DFT results

α-cristobalite SiO<sub>2</sub>(101) with a surface Cl concentration of 4.9 × 10¹⁴ atoms/cm², etch step (*O)3SiCl + HF(g) + HF(g) → (*O)3SiF + HCl(g) + HF(g) (HF replacing Cl, with a second HF as the proton's relay), supercell cross-section 1.63 nm²
functional: r2SCAN+rVV10
remark: charges from the smooth valence density
Bader charge on the reacting Si in the TS: 3.20 e
Bader charge on the reacting Cl in the TS: -0.65 e

amorphous Si<sub>3</sub>N<sub>4</sub> film surface with NH<sub>2</sub> and NH site densities of 4.3 and 4.3 nm⁻², respectively, reaction [C11H19O2]* + HfCl4 → Cl* + [C11H19O2]HfCl3 at a full inhibitor layer of 2,2,6,6-tetramethyl-3,5-heptanedione (enol) (bound by Hthd + NH2* → C11H19O2* + NH3; 1.7 per nm²), less one molecule per cell,, simulation cell cross-section 1.16 nm²
functional: r2SCAN+rVV10
remark: one patch of a glass that a learned potential made; the reference layer relaxed to a lower form; the slab has a lower form
Bader charge on the reacting Si atom in the transition state: 3.13 e
Bader charge on the reacting O atom in the transition state: -1.39 e
Bader charge on the reacting Hf atom in the transition state: 2.55 e
Bader charge on the reacting Cl atom in the transition state: -0.71 e